Relaxed structures from a DFT study of a neutral Bi atom on As's site in clean AlAs(110)

They can include metastable forms and reference structures, such as a clean host or a free molecule. Learned potentials proposed many of the starting structures, and made any amorphous part.

A slab (Al54As53BiH12), relaxed in r2SCAN+rVV10 with the first 24 atoms held:
120
Lattice="12.0183 0 0 0 11.331 0 0 0 30" pbc="T T F"
H 0 0.912 6
H 4.006 0.912 6
H 8.012 0.912 6
H 2.003 3.366 6.041
H 6.009 3.366 6.041
H 10.015 3.366 6.041
H 0 6.578 6
H 4.006 6.578 6
H 8.012 6.578 6
H 2.003 9.031 6.041
H 6.009 9.031 6.041
H 10.015 9.031 6.041
Al 0 0 7.29
Al 4.006 0 7.29
Al 8.012 0 7.29
As 2.003 4.249 7.29
As 6.009 4.249 7.29
As 10.015 4.249 7.29
Al 0 5.665 7.29
Al 4.006 5.665 7.29
Al 8.012 5.665 7.29
As 2.003 9.915 7.29
As 6.009 9.915 7.29
As 10.015 9.915 7.29
As 0 1.341 9.324
As 4.006 1.341 9.324
As 8.012 1.341 9.324
Al 2.003 2.754 9.259
Al 6.009 2.754 9.257
Al 10.015 2.754 9.257
As 0 7.006 9.325
As 4.006 7.005 9.325
As 8.012 7.006 9.324
Al 2.003 8.419 9.257
Al 6.009 8.419 9.257
Al 10.016 8.419 9.257
As 2.003 4.168 11.277
As 6.009 4.169 11.273
As 10.016 4.169 11.273
Al 0 5.584 11.31
Al 4.006 5.584 11.31
Al 8.012 5.584 11.308
As 2.003 9.834 11.274
As 6.009 9.834 11.272
As 10.016 9.834 11.273
Al 0.001 11.25 11.309
Al 4.006 11.25 11.309
Al 8.012 11.249 11.308
As 0.001 1.339 13.302
As 4.005 1.339 13.302
As 8.012 1.339 13.3
Al 2.003 2.756 13.292
Al 6.009 2.754 13.285
Al 10.016 2.754 13.285
As 0.001 7.005 13.303
As 4.006 7.005 13.303
As 8.012 7.006 13.3
Al 2.003 8.421 13.288
Al 6.008 8.421 13.285
Al 10.016 8.421 13.285
As 2.003 4.168 15.307
As 6.008 4.169 15.294
As 10.017 4.169 15.294
Al 0.001 5.585 15.299
Al 4.005 5.585 15.299
Al 8.012 5.583 15.293
As 2.003 9.833 15.3
As 6.008 9.835 15.294
As 10.017 9.835 15.295
Al 0.002 11.252 15.299
Al 4.005 11.252 15.299
Al 8.012 11.25 15.295
As 0.002 1.345 17.294
As 4.004 1.345 17.294
As 8.012 1.346 17.286
Al 2.003 2.764 17.329
Al 6.008 2.761 17.309
Al 10.016 2.761 17.309
As 0.001 7.005 17.296
As 4.005 7.005 17.296
As 8.012 7.008 17.283
Al 2.003 8.424 17.316
Al 6.008 8.422 17.306
Al 10.016 8.422 17.306
As 6.012 4.158 19.328
As 10.013 4.158 19.328
Al 4.01 5.587 19.289
Al 8.012 5.592 19.274
Al 12.015 5.587 19.289
As 2.003 9.818 19.338
As 6.012 9.825 19.319
As 10.013 9.825 19.319
Al -0.001 11.25 19.281
Al 4.007 11.25 19.281
Al 8.012 11.256 19.273
As 2.003 4.162 19.358
As 4.013 1.358 21.288
As 8.012 1.356 21.285
As 12.011 1.358 21.288
As 4.014 7.03 21.291
As 8.012 7.035 21.277
As 12.01 7.03 21.291
Al 2.003 2.771 21.422
Al 6.015 2.787 21.4
Al 10.009 2.787 21.4
Al 2.003 8.446 21.417
Al 6.011 8.459 21.39
Al 10.013 8.459 21.39
Al 8.012 5.182 22.822
Al 4.009 10.843 22.847
Al 8.012 10.844 22.847
Al 12.016 10.842 22.847
Al 4.102 5.248 22.925
Al 11.923 5.247 22.925
As 6.058 4.007 23.534
As 9.967 4.006 23.534
As 2.003 9.689 23.54
As 6.011 9.677 23.528
As 10.014 9.677 23.528
Bi 2.003 3.935 23.95

A slab (Al54As53BiH12), relaxed in r2SCAN+rVV10 with the first 24 atoms held:
120
Lattice="12.0183 0 0 0 11.331 0 0 0 30" pbc="T T F"
H 0 0.912 6
H 4.006 0.912 6
H 8.012 0.912 6
H 2.003 3.366 6.041
H 6.009 3.366 6.041
H 10.015 3.366 6.041
H 0 6.578 6
H 4.006 6.578 6
H 8.012 6.578 6
H 2.003 9.031 6.041
H 6.009 9.031 6.041
H 10.015 9.031 6.041
Al 0 0 7.29
Al 4.006 0 7.29
Al 8.012 0 7.29
As 2.003 4.249 7.29
As 6.009 4.249 7.29
As 10.015 4.249 7.29
Al 0 5.665 7.29
Al 4.006 5.665 7.29
Al 8.012 5.665 7.29
As 2.003 9.915 7.29
As 6.009 9.915 7.29
As 10.015 9.915 7.29
As 0 1.341 9.323
As 4.006 1.34 9.324
As 8.012 1.341 9.323
Al 2.003 2.753 9.257
Al 6.009 2.753 9.257
Al 10.015 2.754 9.257
As 0 7.006 9.325
As 4.006 7.007 9.323
As 8.012 7.006 9.325
Al 2.003 8.42 9.258
Al 6.009 8.42 9.258
Al 10.015 8.419 9.257
As 2.004 4.167 11.274
As 6.009 4.167 11.274
As 10.015 4.17 11.273
Al 0.001 5.583 11.31
Al 4.006 5.584 11.306
Al 8.011 5.583 11.31
As 2.003 9.835 11.276
As 6.009 9.835 11.276
As 10.015 9.833 11.274
Al 0 11.249 11.306
Al 8.013 11.249 11.306
Al 4.006 11.25 11.31
As 0 1.339 13.298
As 4.006 1.338 13.305
As 8.013 1.339 13.298
Al 2.003 2.755 13.288
Al 6.009 2.755 13.288
Al 10.015 2.756 13.285
As 0.003 7.005 13.304
As 4.006 7.006 13.296
As 8.009 7.005 13.303
Al 2.004 8.423 13.291
Al 6.008 8.423 13.291
Al 10.015 8.415 13.285
As 2.005 4.168 15.3
As 6.008 4.168 15.3
As 10.015 4.181 15.289
Al 0.005 5.588 15.301
Al 4.006 5.589 15.291
Al 8.008 5.588 15.301
As 2.003 9.832 15.307
As 6.009 9.832 15.307
As 10.015 9.824 15.295
Al 4.006 11.25 15.301
Al 8.017 11.245 15.289
Al 12.014 11.245 15.289
As 4.006 1.343 17.295
As 8.032 1.345 17.271
As 11.999 1.345 17.271
Al 1.989 2.745 17.307
Al 6.023 2.745 17.307
Al 10.015 2.782 17.304
As 0.002 7.01 17.3
As 4.006 7.006 17.287
As 8.01 7.01 17.3
Al 2.002 8.424 17.328
Al 6.011 8.424 17.328
Al 10.015 8.423 17.316
Al 4.006 5.508 19.221
As 1.98 4.134 19.327
As 6.033 4.134 19.327
As 10.015 4.186 19.326
Al 0.006 5.607 19.3
Al 8.006 5.608 19.3
As 1.983 9.849 19.335
As 6.029 9.849 19.335
As 10.015 9.804 19.344
Al 4.006 11.255 19.287
Al 8.035 11.261 19.259
Al 11.996 11.261 19.259
As 4.006 1.363 21.286
As 8.034 1.369 21.257
As 11.997 1.369 21.257
As 8.03 7.02 21.339
As 12.001 7.02 21.339
Al 1.989 2.761 21.4
Al 6.023 2.761 21.401
Al 10.015 2.81 21.386
Al 10.015 8.448 21.441
Bi 4.006 7.022 21.455
Al 1.857 8.591 21.472
Al 6.155 8.591 21.472
Al 0.01 5.156 22.896
Al 8.002 5.156 22.896
Al 4.006 10.886 22.889
Al 8.04 10.93 22.896
Al 11.991 10.93 22.896
Al 4.006 4.948 23.093
As 10.015 3.995 23.541
As 1.924 3.854 23.607
As 6.089 3.854 23.607
As 10.015 9.713 23.555
As 1.965 9.798 23.615
As 6.047 9.798 23.615

A slab (Al54As53BiH12), relaxed in r2SCAN+rVV10 with the first 24 atoms held:
120
Lattice="12.0183 0 0 0 11.331 0 0 0 30" pbc="T T F"
H 0 0.912 6
H 4.006 0.912 6
H 8.012 0.912 6
H 2.003 3.366 6.041
H 6.009 3.366 6.041
H 10.015 3.366 6.041
H 0 6.578 6
H 4.006 6.578 6
H 8.012 6.578 6
H 2.003 9.031 6.041
H 6.009 9.031 6.041
H 10.015 9.031 6.041
Al 0 0 7.29
Al 4.006 0 7.29
Al 8.012 0 7.29
As 2.003 4.249 7.29
As 6.009 4.249 7.29
As 10.015 4.249 7.29
Al 0 5.665 7.29
Al 4.006 5.665 7.29
Al 8.012 5.665 7.29
As 2.003 9.915 7.29
As 6.009 9.915 7.29
As 10.015 9.915 7.29
As 0 1.338 9.325
As 4.006 1.338 9.325
As 8.012 1.34 9.325
Al 2.003 2.751 9.25
Al 6.008 2.753 9.257
Al 10.016 2.753 9.257
As 0 7.008 9.324
As 4.007 7.008 9.324
As 8.012 7.005 9.325
Al 2.003 8.421 9.259
Al 6.01 8.42 9.257
Al 10.014 8.42 9.257
As 2.003 4.171 11.257
As 6.006 4.168 11.273
As 10.018 4.168 11.273
Al 0 5.586 11.309
Al 4.006 5.586 11.309
Al 8.012 5.577 11.307
As 2.003 9.833 11.279
As 6.011 9.833 11.275
As 10.014 9.833 11.275
Al -0.001 11.249 11.312
Al 4.007 11.249 11.312
Al 8.012 11.252 11.312
As 0 1.339 13.306
As 4.006 1.339 13.306
As 8.012 1.353 13.299
Al 2.003 2.759 13.262
Al 6.006 2.761 13.289
Al 10.019 2.761 13.289
As -0.001 7.002 13.307
As 4.007 7.002 13.307
As 8.012 6.992 13.302
Al 2.003 8.417 13.292
Al 6.016 8.412 13.284
Al 10.009 8.412 13.284
As 2.003 4.173 15.264
As 6.011 4.171 15.306
As 10.014 4.171 15.306
Al 4.012 5.588 15.31
Al 8.012 5.593 15.312
Al 12.013 5.588 15.31
As 2.003 9.832 15.301
As 6.031 9.834 15.284
As 9.994 9.834 15.284
Al 4.022 11.229 15.29
Al 12.002 11.229 15.29
Al 8.012 11.272 15.295
Al 2.003 2.655 17.186
As 4.034 1.302 17.288
As 8.012 1.346 17.306
As 11.99 1.302 17.288
Al 6.009 2.764 17.321
Al 10.016 2.764 17.321
As 4.028 7.049 17.284
As 8.012 7.018 17.31
As 11.997 7.049 17.284
Al 2.003 8.438 17.329
Al 6.024 8.459 17.317
Al 10 8.459 17.317
Al 8.012 5.587 19.298
Al 4.146 5.701 19.311
Al 11.879 5.701 19.311
Al 0.006 11.26 19.319
Al 4.001 11.26 19.319
Al 8.012 11.265 19.306
Bi 2.003 4.128 19.401
As 6.037 4.151 19.352
As 9.987 4.151 19.352
As 2.003 9.827 19.355
As 6.01 9.833 19.363
As 10.014 9.833 19.363
As 8.012 1.362 21.322
As 8.012 7.031 21.308
As 4.026 1.319 21.374
As 11.998 1.319 21.374
Al 6.008 2.786 21.436
Al 10.017 2.786 21.436
As 4.031 7.067 21.353
As 11.994 7.067 21.353
Al 2.003 8.46 21.429
Al 6.032 8.478 21.458
Al 9.993 8.478 21.458
Al 2.003 2.675 21.671
Al 0.009 5.185 22.884
Al 3.997 5.185 22.884
Al 8.012 5.187 22.87
Al 4.034 10.797 22.922
Al 11.99 10.797 22.922
Al 8.012 10.867 22.912
As 6.008 4.026 23.556
As 10.017 4.026 23.556
As 2.003 9.66 23.578
As 6.044 9.665 23.612
As 9.98 9.665 23.612
As 2.003 4.071 23.694

A slab (Al54As53BiH12), relaxed in r2SCAN+rVV10 with the first 24 atoms held:
120
Lattice="12.0183 0 0 0 11.331 0 0 0 30" pbc="T T F"
H 0 0.912 6
H 4.006 0.912 6
H 8.012 0.912 6
H 2.003 3.366 6.041
H 6.009 3.366 6.041
H 10.015 3.366 6.041
H 0 6.578 6
H 4.006 6.578 6
H 8.012 6.578 6
H 2.003 9.031 6.041
H 6.009 9.031 6.041
H 10.015 9.031 6.041
Al 0 0 7.29
Al 4.006 0 7.29
Al 8.012 0 7.29
As 2.003 4.249 7.29
As 6.009 4.249 7.29
As 10.015 4.249 7.29
Al 0 5.665 7.29
Al 4.006 5.665 7.29
Al 8.012 5.665 7.29
As 2.003 9.915 7.29
As 6.009 9.915 7.29
As 10.015 9.915 7.29
As 4.006 1.339 9.328
As 8.014 1.339 9.326
As 12.017 1.339 9.326
Al 2.002 2.753 9.258
Al 6.01 2.753 9.258
Al 10.015 2.756 9.26
As 0.002 7.006 9.325
As 4.006 7.012 9.312
As 8.01 7.006 9.325
Al 2.002 8.422 9.259
Al 6.01 8.422 9.259
Al 10.015 8.415 9.256
As 2.003 4.168 11.276
As 6.009 4.168 11.276
As 10.015 4.182 11.271
Al 0.004 5.59 11.313
Al 4.006 5.586 11.285
Al 8.009 5.59 11.313
As 2.002 9.833 11.28
As 6.011 9.833 11.28
As 10.015 9.821 11.275
Al 4.006 11.247 11.315
Al 8.019 11.242 11.307
Al 12.011 11.242 11.307
As 4.006 1.338 13.308
As 8.035 1.341 13.289
As 11.995 1.341 13.289
Al 1.986 2.733 13.277
Al 6.026 2.733 13.277
Al 10.015 2.779 13.286
As -0.001 7.006 13.313
As 4.006 7.008 13.269
As 8.013 7.006 13.313
Al 1.998 8.424 13.299
Al 6.014 8.423 13.299
Al 10.015 8.426 13.303
Al 4.006 5.475 15.169
As 1.974 4.126 15.291
As 6.038 4.126 15.291
As 10.015 4.175 15.314
Al 0.002 5.591 15.311
Al 8.011 5.591 15.311
As 10.015 9.84 15.317
As 1.979 9.878 15.289
As 6.033 9.878 15.289
Al 4.006 11.264 15.318
Al 8.031 11.284 15.301
Al 11.999 11.284 15.301
As 4.006 1.347 17.321
As 8.019 1.349 17.322
As 12.012 1.349 17.322
Al 2.002 2.76 17.343
Al 6.01 2.76 17.343
Al 10.015 2.775 17.34
Bi 4.006 7.004 17.331
As 8.04 7.005 17.318
As 11.99 7.005 17.318
Al 10.015 8.429 17.338
Al 1.859 8.547 17.342
Al 6.153 8.547 17.342
Al 0.003 5.593 19.321
Al 8.01 5.593 19.321
Al 4.006 11.27 19.323
Al 8.033 11.29 19.342
Al 11.998 11.29 19.342
As 1.972 4.113 19.402
As 6.04 4.113 19.402
As 10.015 4.163 19.37
As 10.015 9.83 19.363
As 1.979 9.87 19.396
As 6.034 9.87 19.396
Al 4.006 5.478 19.492
As 4.006 1.362 21.346
As 0.002 7.03 21.327
As 8.01 7.03 21.326
As 8.038 1.359 21.37
As 11.992 1.359 21.37
As 4.006 7.03 21.416
Al 1.998 8.456 21.448
Al 6.014 8.456 21.448
Al 10.015 8.452 21.434
Al 1.984 2.76 21.476
Al 6.029 2.76 21.476
Al 10.015 2.81 21.463
Al 0.004 5.193 22.901
Al 8.009 5.193 22.901
Al 4.006 10.841 22.901
Al 8.025 10.828 22.909
Al 12.006 10.828 22.909
Al 4.006 5.178 22.956
As 1.992 4.012 23.594
As 6.021 4.012 23.594
As 10.015 4.045 23.589
As 10.015 9.644 23.587
As 2.001 9.68 23.583
As 6.011 9.68 23.583

A slab (Al54As53BiH12), relaxed in r2SCAN+rVV10 with the first 24 atoms held:
120
Lattice="12.0183 0 0 0 11.331 0 0 0 30" pbc="T T F"
H 0 0.912 6
H 4.006 0.912 6
H 8.012 0.912 6
H 2.003 3.366 6.041
H 6.009 3.366 6.041
H 10.015 3.366 6.041
H 0 6.578 6
H 4.006 6.578 6
H 8.012 6.578 6
H 2.003 9.031 6.041
H 6.009 9.031 6.041
H 10.015 9.031 6.041
Al 0 0 7.29
Al 4.006 0 7.29
Al 8.012 0 7.29
As 2.003 4.249 7.29
As 6.009 4.249 7.29
As 10.015 4.249 7.29
Al 0 5.665 7.29
Al 4.006 5.665 7.29
Al 8.012 5.665 7.29
As 2.003 9.915 7.29
As 6.009 9.915 7.29
As 10.015 9.915 7.29
Al 1.987 2.735 9.247
Al 6.025 2.735 9.247
As 4.006 1.34 9.327
As 8.033 1.343 9.316
As 11.998 1.343 9.316
Al 10.015 2.772 9.262
As 4.006 7.014 9.304
As 8.015 7.006 9.331
As 12.016 7.006 9.331
Al 1.995 8.424 9.266
Al 6.017 8.424 9.266
Al 10.015 8.428 9.268
Al 4.006 5.477 11.19
As 1.974 4.128 11.268
As 6.038 4.128 11.268
As 10.015 4.176 11.292
Al 0.001 5.592 11.322
Al 8.011 5.592 11.322
As 10.015 9.837 11.294
As 1.979 9.877 11.263
As 6.034 9.877 11.263
Al 4.006 11.262 11.325
Al 8.032 11.28 11.314
Al 11.999 11.28 11.314
As 4.006 1.34 13.329
As 8.019 1.345 13.333
As 12.011 1.345 13.333
Al 2.002 2.754 13.316
Al 6.01 2.753 13.316
Al 10.015 2.771 13.316
Bi 4.006 7.003 13.349
As 8.04 7.001 13.331
As 11.99 7.001 13.331
Al 10.015 8.424 13.315
Al 1.859 8.542 13.316
Al 6.154 8.542 13.316
As 10.015 4.174 15.337
Al 0.002 5.591 15.341
Al 8.01 5.591 15.341
As 10.015 9.839 15.333
Al 4.006 11.264 15.336
As 1.974 4.125 15.364
As 6.038 4.125 15.364
As 1.978 9.879 15.365
As 6.035 9.879 15.365
Al 8.032 11.284 15.356
Al 11.998 11.284 15.357
Al 4.006 5.473 15.505
As 4.006 1.341 17.345
As -0.001 7.01 17.338
As 8.013 7.01 17.338
As 8.036 1.344 17.367
As 11.995 1.344 17.367
Al 1.986 2.737 17.382
Al 6.026 2.737 17.383
Al 10.015 2.784 17.371
As 4.006 7.011 17.401
Al 1.998 8.428 17.359
Al 6.014 8.428 17.359
Al 10.015 8.43 17.352
Al 0.004 5.595 19.337
Al 8.008 5.595 19.337
Al 4.006 11.248 19.333
Al 8.02 11.242 19.345
Al 12.011 11.243 19.345
As 2.003 4.158 19.389
As 6.009 4.158 19.389
As 10.015 4.174 19.39
Al 4.006 5.593 19.384
As 2.002 9.818 19.386
As 6.01 9.818 19.386
As 10.015 9.805 19.388
As 4.006 1.36 21.342
As 8.015 1.359 21.348
As 12.015 1.359 21.348
As 0.004 7.024 21.353
As 4.006 7.026 21.393
As 8.008 7.023 21.353
Al 2.001 2.781 21.458
Al 6.011 2.781 21.458
Al 10.015 2.786 21.454
Al 10.015 8.44 21.463
Al 2.003 8.452 21.465
Al 6.009 8.452 21.466
Al 0.002 5.172 22.91
Al 4.006 5.167 22.934
Al 8.01 5.172 22.91
Al 4.006 10.849 22.908
Al 8.015 10.845 22.911
Al 12.016 10.845 22.911
As 1.999 4.001 23.596
As 6.014 4 23.596
As 10.015 4.011 23.589
As 2.003 9.688 23.593
As 6.01 9.688 23.593
As 10.015 9.677 23.59
